(010)-oriented orthorhombic AgSn2Se3 surface [Immm], 8.6 Å film
functional: DFT (r2SCAN)
mean density of states in a window of roughly ±0.2 eV centred on EF: 0.392 states/eV per atom

ScAlO3 perovskite [Pnma], P substituting for Al, 1 in 8
functional: DFT-PBEsol
ΔE_sub: 6.67 eV

orthorhombic Ca2Co3O5 [Cmmm]
functional: DFT-PBEsol
magnetization M: 0.49 μB per atom

Sr5Nb3VO15 [P3m1]
functional: DFT (r2SCAN)
remark: doubtful: the cell and its end members may not have kept one structure
formation energy referenced to the P-3m1 phases of Sr5Nb4O15 and Sr5V4O15: -6.844 meV/atom

monoclinic Au2CuSn4 [C2/m], neutral Sn interstitial (Sn_i), 28-atom cell
functional: DFT (r2SCAN)
maximum host-atom displacement: 2.634 Å

tetragonal CoSi4 [I4/mmm], Pd atom occupying a Co lattice site (Pd_Co), 1 in 5
functional: DFT (r2SCAN)
lattice parameter a: 3.802 Å
unit cell dimension c: 10.02 Å
⟨d⟩ from the doped site to its 8 NNs: 2.449 Å
volume change per atom: 3.924 %

monoclinic LiZnCl3 [C2/m], free-standing 2D crystal, 1 layer
functional: r2SCAN+D4
CBM depth below vacuum: 2.79 eV

monoclinic CaH4O2BrCl [Cm]
functional: MACE-MPA-0 (machine-learned potential)
ω_max(Γ) of the simulation cell: 3491 cm⁻¹

tetragonal Au4Cu [I4/mmm], Pt atom occupying an Au lattice site (Pt_Au) (next to 8 Au and 4 Cu), 1 in 20
functional: DFT (r2SCAN)
lattice parameter a: 2.873 Å
unit cell dimension c: 19.65 Å
⟨d⟩ from the doped site to its 12 NNs: 2.802 Å
volume change per atom: -0.711 %

Ba3SrSeTe3 [Amm2]
functional: DFT (r2SCAN)
enthalpy of formation: -2.14 eV/atom

monoclinic Ta4MoS3Se7 [Cm], Cl atom occupying a S lattice site (Cl_S) (site 1 of 3), 1 in 9
functional: MS1
remark: doubtful: it includes the strain energy of another functional's geometry
ΔE_sub: -0.45 eV

monoclinic HfZrSn2S8 [C2/m]
functional: DFT (r2SCAN)
mean atomic volume: 23.7 Å^3/atom